| compound | symmetry | case | functional | remark | result |
|---|---|---|---|---|---|
| rhombohedral Hg2Pb3Se5 | No. 160 | - | r2SCAN | - | density 6.696 g/cm^3; mean nearest-neighbor separation 2.774 angstrom; lattice parameter along the a axis 4.362 angstrom; cell length c 64.00 angstrom; average nearest-neighbor distance at the 4-coordinate Pb site 2.987 angstrom |
| rhombohedral GaN2Sb | No. 160 | - | LDA | - | average volume per atom 13.8 A^3/atom |
| CaAl2Te2Se2 | Pnc2 | - | PBEsol | - | electron effective mass 0.37 m_0 |
| orthorhombic Cu2NiP4PtSr4 | No. 44 | +1% biaxial strain parallel to (001) | PBEsol | - | calculated band gap 0.00 eV |
| trigonal BiIn4N2P | No. 156 | - | rev-vdW-DF2 | - | electronic DOS in a window of about ±0.2 eV centered on the Fermi energy 0.252 states/eV per atom |
| CsZnGaF6 | P312 | - | HSE06 | doubtful: it includes the strain energy of another functional's geometry | heat of formation -2.78 eV/atom |
| KH2PO3S | Cm | - | r2SCAN | - | heat of formation -1.66 eV/atom |
| In3AlBi4 | P-4m2 | on the lattice of In3AlSb4 | B1WC | doubtful: the run may have ended in a false, metastable or unconverged electronic or spin state | calculated smallest valence-to-conduction band gap at the same k-point 0.414 eV |